Task: estimate the DFT-r2SCAN result for Ti2NiB2 (P4/mbm).
Answer: electronic DOS in a window of about ±0.4 eV centered on the Fermi energy 0.553 states/eV per atom

Q: What does vdW-DF-cx give for Pb substituting for Ge in Cu2Sb-type MnAlGe (P4/nmm) (1 in 8)?
A: The electronic DOS in a window of about ±0.4 eV centered on the Fermi energy is 0.518 states/eV per atom, the spin polarization around the Fermi energy is -11.72 %, the net spin magnetisation per cell is 16.8 μB and the maximum site-projected spin moment is 2.179 μB.

Task: estimate the DFT-r2SCAN result for the point defect Mo_{Fe} in HfFeAl5 (P4/mmm) (1-in-4 replacement).
Answer: electronic DOS in a window of about ±0.4 eV centered on the Fermi energy 0.418 states/eV per atom

Q: What does DFT-PBEsol give for Pt6AuSn (P4/mmm)?
A: The electronic DOS in a window of about ±0.4 eV centered on the Fermi energy is 0.883 states/eV per atom.